Calculated properties

Q: What does rev-vdW-DF2 give for the band of the Si-Si stretch of Si bonded to two Cl and two Si (mixed with the symmetric Si-Cl stretch of Cl bonded to Si; the higher in wavenumber of 2 such; one mode per cell) at the reacting site after the step SiCl2(g) → SiCl2* (at the two atoms of one dimer (bare Si and bare Si)) on silicon (001) (clean, 2x1 reconstruction) (supercell cross-section 2.4 nm²) (remark: the product may have lower forms)?
A: The harmonic vibrational wavenumber ν̃ is 564 1/cm.